Simulation summary

## ordered In0.5Al0.25Ga0.25N (Pm)
SevenNet-0 (machine-learned potential) results
energy of mixing from InGaN2 and InAlN2 in the Pm structure: -0.489 meV/atom